Computed values

crystal  symmetry  system  method  remark  result
tetragonal Ta  No. 136  carbon interstitial defect (Cᵢ), ground-state configuration, C adjacent to 7 Ta  r2SCAN  rough, from a coarse k-mesh  V_rel 5.8 Å³
HfZrO₄  No. 7  lanthanum atom occupying a zirconium lattice site next to a tungsten atom occupying a hafnium lattice site (La_Zr–W_Hf), ordered alloy, ground-state structure in each charge state  DD-r2SCAN  not checked against measurements  relaxation volume ΔV_rel of the 0 charge state 9.3 Å³
monoclinic ZrO₂  -  carbon atom occupying an oxygen lattice site next to a scandium atom occupying a zirconium lattice site (C_O–Sc_Zr), lowest formation energy configuration for each q  HSE06  the pair may not be bound; not checked against measurements  relaxation volume in charge state -3 with the Fermi level at the valence band maximum 8.3 Å³; relaxation volume in charge state -3 with the Fermi level at the conduction band minimum 10.1 Å³; biaxial strain coefficient of the formation energy ((001) plane, tensile strain positive) in charge state -3, Fermi energy at the valence-band maximum -234 meV/%; dE_f/dε (uniaxial stress ∥ [100], tensile ε > 0, q = -3, E_F = E_VBM) -164 meV/%
wurtzite AlN  P63mc  S on N's site next to Zn on Al's site, in its lowest form at each charge  DD-r2SCAN  not checked against measurements  relaxation volume in charge state +1 with the Fermi level at the valence band maximum 15.4 Å³; relaxation volume in charge state +1 with the Fermi level at the conduction band minimum 22.4 Å³; biaxial strain coefficient of the formation energy ((001) plane, tensile strain positive) in charge state +1, Fermi energy at the valence-band maximum -267 meV/%; strain derivative of the defect formation energy for uniaxial stress along [100] (tensile strain positive), charge state +1, E_F at the VBM, minimum over defect orientations -107 meV/%; upper limit over orientations of the formation energy vs. tensile strain slope, uniaxial stress along [100], charge +1, Fermi energy at the valence band edge -89 meV/%
monoclinic HfO₂  -  sulfur atom occupying an oxygen lattice site next to a hydrogen interstitial defect (S_O–Hᵢ), lowest formation energy configuration for each q  r2SCAN  not checked against measurements  relaxation volume in charge state -1 with the Fermi level at the valence band maximum 7.1 Å³; relaxation volume in charge state -1 with the Fermi level at the conduction band minimum 6.2 Å³; biaxial strain coefficient of the formation energy ((001) plane, tensile strain positive) in charge state -1, Fermi energy at the valence-band maximum -300 meV/%; dE_f/dε (uniaxial stress ∥ [100], tensile ε > 0, q = -1, E_F = E_VBM) -97 meV/%
rock-salt ZrN  No. 225  niobium atom occupying a zirconium lattice site (Nb_Zr)  r2SCAN  not checked against measurements  V_rel -2.6 Å³; slope of the defect formation energy versus biaxial strain in the (001) plane (tensile positive) 68 meV/%; slope of defect formation energy vs. axial tensile strain, uniaxial stress in the [100] direction 28 meV/%
wurtzite ZnO  P63mc  Os on Zn's site, in its lowest form at each charge  HSEsol  not checked against measurements  relaxation volume in charge state +2 with the Fermi level at the valence band maximum 11.0 Å³; relaxation volume in charge state +2 with the Fermi level at the conduction band minimum 15.7 Å³; biaxial strain coefficient of the formation energy ((001) plane, tensile strain positive) in charge state +2, Fermi energy at the valence-band maximum -178 meV/%; dE_f/dε (uniaxial stress ∥ [100], tensile ε > 0, q = +2, E_F = E_VBM) -49 meV/%
zinc-blende AlAs  F-43m  Ge on Al's site next to a vacancy of Al, in the lowest form on its migration path  HSE06  not checked against measurements  relaxation volume in charge state -2 with the Fermi level at the valence band maximum -12.2 Å³; relaxation volume in charge state -2 with the Fermi level at the conduction band minimum -5.4 Å³
cuprite (Cu₂O)  -  chlorine atom occupying an oxygen lattice site next to a zinc atom occupying a copper lattice site (Cl_O–Zn_Cu), lowest formation energy configuration for each q  HSE06  not checked against measurements  relaxation volume ΔV_rel of the 0 charge state 7.7 Å³; lowest (most negative or least positive) strain derivative of the formation energy among defect orientations, (001) biaxial tension, q = 0 -22 meV/%; biaxial strain coefficient of the defect formation energy ((001) plane, tensile positive), highest value over all orientations, charge state 0 -14 meV/%; minimum ∂E_form/∂ε over orientations, uniaxial tension along [110] with lateral relaxation, charge state 0 -59 meV/%; strain derivative of the defect formation energy for uniaxial stress along [110] (tensile strain positive), charge state 0, maximum over defect orientations 44 meV/%
wurtzite GaN  P63mc  Be on Ga's site next to Cd on Ga's site, in its lowest form at each charge  HSE06  the pair may not be bound; not checked against measurements  relaxation volume in charge state -2 with the Fermi level at the valence band maximum 2.1 Å³; relaxation volume in charge state -2 with the Fermi level at the conduction band minimum -10.1 Å³; biaxial strain coefficient of the formation energy ((001) plane, tensile strain positive) in charge state -2, Fermi energy at the valence-band maximum 3 meV/%; strain derivative of the defect formation energy for uniaxial stress along [100] (tensile strain positive), charge state -2, E_F at the VBM, minimum over defect orientations -4 meV/%; upper limit over orientations of the formation energy vs. tensile strain slope, uniaxial stress along [100], charge -2, Fermi energy at the valence band edge 6 meV/%
alpha-quartz SiO₂  No. 154  aluminum atom occupying a silicon lattice site next to a copper interstitial defect (Al_Si–Cuᵢ), lowest formation energy configuration for each q  HSE06  not checked against measurements  relaxation volume ΔV_rel of the 0 charge state 21.5 Å³; slope of the defect formation energy versus biaxial strain in the (001) plane (tensile positive) for charge state 0 -94 meV/%; minimum ∂E_form/∂ε over orientations, uniaxial tension along [100] with lateral relaxation, charge state 0 -57 meV/%; strain derivative of the defect formation energy for uniaxial stress along [100] (tensile strain positive), charge state 0, maximum over defect orientations -30 meV/%
diamond cubic Si  Fd-3m  Zn on Si's site next to interstitial Ni, in its lowest form at each charge  r2SCAN  the spin is unsure  relaxation volume ΔV_rel of the 0 charge state 3.7 Å³; slope of the defect formation energy versus biaxial strain in the (001) plane (tensile positive) for charge state 0 -28 meV/%; minimum ∂E_form/∂ε over orientations, uniaxial tension along [110] with lateral relaxation, charge state 0 -46 meV/%; strain derivative of the defect formation energy for uniaxial stress along [110] (tensile strain positive), charge state 0, maximum over defect orientations 20 meV/%
zinc-blende GaAs  -  antisite arsenic on the gallium sublattice next to a carbon atom occupying an arsenic lattice site (As_Ga–C_As), lowest formation energy configuration for each q  DD-r2SCAN  -  relaxation volume ΔV_rel of the 0 charge state -20.1 Å³; slope of the defect formation energy versus biaxial strain in the (001) plane (tensile positive) for charge state 0 107 meV/%; slope of defect formation energy vs. axial tensile strain, uniaxial stress in the [110] direction, q = 0 53 meV/%
theta-TaN  -  tungsten atom occupying a tantalum lattice site next to a tantalum vacancy defect (W_Ta–Vac_Ta), lowest-energy state along the hop path  PBEsol  a rival form or path lies close; not checked against measurements  V_rel -5.4 Å³
4H-SiC  -  oxygen atom occupying a carbon lattice site next to a sulfur atom occupying a carbon lattice site (O_C–S_C), lowest formation energy configuration for each q  DD-r2SCAN  not checked against measurements  relaxation volume in charge state +1 with the Fermi level at the valence band maximum 11.5 Å³; relaxation volume in charge state +1 with the Fermi level at the conduction band minimum 12.0 Å³; biaxial strain coefficient of the formation energy ((001) plane, tensile strain positive) in charge state +1, Fermi energy at the valence-band maximum -358 meV/%; strain derivative of the defect formation energy for uniaxial stress along [100] (tensile strain positive), charge state +1, E_F at the VBM, minimum over defect orientations -257 meV/%; upper limit over orientations of the formation energy vs. tensile strain slope, uniaxial stress along [100], charge +1, Fermi energy at the valence band edge -55 meV/%
bromellite (BeO)  -  carbon atom occupying an oxygen lattice site next to an oxygen vacancy defect (C_O–Vac_O), lowest-energy state along the hop path  HSE06  a rival form or path lies close; not checked against measurements  relaxation volume in charge state -2 with the Fermi level at the valence band maximum 7.7 Å³; relaxation volume in charge state -2 with the Fermi level at the conduction band minimum -8.3 Å³
rutile SnO₂  No. 136  iridium atom occupying a tin lattice site (Ir_Sn), lowest formation energy configuration for each q  DD-r2SCAN  not checked against measurements  relaxation volume in charge state +1 with the Fermi level at the valence band maximum -5.0 Å³; relaxation volume in charge state +1 with the Fermi level at the conduction band minimum 3.6 Å³
θ-Al2O3  C2/m  interstitial Ni, in the lowest form on its migration path  HSE06  not checked against measurements  relaxation volume ΔV_rel of the 0 charge state 11.8 Å³
zinc-blende GaP  -  sulfur atom occupying a phosphorus lattice site next to a gallium vacancy defect (S_P–Vac_Ga), lowest formation energy configuration for each q  DD-r2SCAN  the spin is unsure; not checked against measurements  relaxation volume ΔV_rel of the 0 charge state -7.6 Å³; slope of the defect formation energy versus biaxial strain in the (001) plane (tensile positive) for charge state 0 49 meV/%; minimum ∂E_form/∂ε over orientations, uniaxial tension along [110] with lateral relaxation, charge state 0 -3 meV/%; strain derivative of the defect formation energy for uniaxial stress along [110] (tensile strain positive), charge state 0, maximum over defect orientations 52 meV/%
hafnon (HfSiO₄)  -  titanium atom occupying a hafnium lattice site next to a hafnium vacancy defect (Ti_Hf–Vac_Hf), lowest formation energy configuration for each q  DD-r2SCAN  not checked against measurements  relaxation volume in charge state -2 with the Fermi level at the valence band maximum -0.2 Å³; relaxation volume in charge state -2 with the Fermi level at the conduction band minimum -7.9 Å³; biaxial strain coefficient of the formation energy ((001) plane, tensile strain positive) in charge state -2, Fermi energy at the valence-band maximum 49 meV/%; strain derivative of the defect formation energy for uniaxial stress along [100] (tensile strain positive), charge state -2, E_F at the VBM, minimum over defect orientations -45 meV/%; upper limit over orientations of the formation energy vs. tensile strain slope, uniaxial stress along [100], charge -2, Fermi energy at the valence band edge 92 meV/%
zinc-blende InP  -  lanthanum interstitial defect (Laᵢ), lowest-energy state along the hop path  r2SCAN  a rival form or path lies close; this method missed its lab check  relaxation volume in charge state +3 with the Fermi level at the valence band maximum 49.7 Å³; relaxation volume in charge state +3 with the Fermi level at the conduction band minimum 90.8 Å³
cubic diamond (C)  -  sulfur substitutional next to a sulfur substitutional (S_C–S_C), lowest formation energy configuration for each q  HSE06  -  relaxation volume in charge state +2 with the Fermi level at the valence band maximum 17.3 Å³; relaxation volume in charge state +2 with the Fermi level at the conduction band minimum 19.0 Å³; biaxial strain coefficient of the formation energy ((001) plane, tensile strain positive) in charge state +2, Fermi energy at the valence-band maximum -894 meV/%; strain derivative of the defect formation energy for uniaxial stress along [110] (tensile strain positive), charge state +2, E_F at the VBM, minimum over defect orientations -475 meV/%; upper limit over orientations of the formation energy vs. tensile strain slope, uniaxial stress along [110], charge +2, Fermi energy at the valence band edge -410 meV/%
orthorhombic TiSi₂  No. 70  sulfur interstitial defect (Sᵢ), alternative low-energy site, S kicks out a host Si atom and occupies its site, coordinated by 5 Ti and 6 Si, 0.04 Å from the nearest ideal Si position, with host Si displaced off-lattice  r2SCAN  rough, from a coarse k-mesh  V_rel 17.0 Å³
rhombohedral LaAlO3  R-3c  F on O's site next to N on O's site, in its lowest form at each charge  DD-r2SCAN  rough, as the host's stress is far from linear; not checked against measurements  relaxation volume ΔV_rel of the 0 charge state 3.1 Å³; slope of the defect formation energy versus biaxial strain in the (001) plane (tensile positive) for charge state 0 -58 meV/%; minimum ∂E_form/∂ε over orientations, uniaxial tension along [100] with lateral relaxation, charge state 0 -43 meV/%; strain derivative of the defect formation energy for uniaxial stress along [100] (tensile strain positive), charge state 0, maximum over defect orientations 34 meV/%